Calculated properties

compound	symmetry	functional	result
Ag-Cu-In compound AgCu4In	F-43m, #216	HSE06	density of states within about 0.4 eV of the Fermi level 0.281 states/eV per atom
γ-Ti3O5	C2/c, #15	PBEsol	density of states within about 0.4 eV of the Fermi level 0.697 states/eV per atom
Co-Ni-Ga compound Co5Ni2Ga	Amm2, #38	PBEsol	density of states within about 0.4 eV of the Fermi level 1.047 states/eV per atom; spin polarisation near the Fermi level -53.46 %; largest spin moment on one atom 1.690 μB
Co-Al compound Co2Al5	P63/mmc, #194	mBEEF	density of states within about 0.4 eV of the Fermi level 0.259 states/eV per atom